Computed values

Crystal; Symmetry; System; Functional; Workfunction [eV]
Co3ZnC; Pm-3m; (100) surface, ending in Co2C over CoZn; r2SCAN; 5.0
Be5Fe; F-43m; (111) facet, top layer 3 Be, then Fe; r2SCAN; 4.7
WGe2; I4/mmm; (110) facet, top layer WGe2, then WGe2; r2SCAN; 4.3
γ′-NiFe3N; -; (100) facet, top layer Fe2N, then FeNi; r2SCAN; 4.3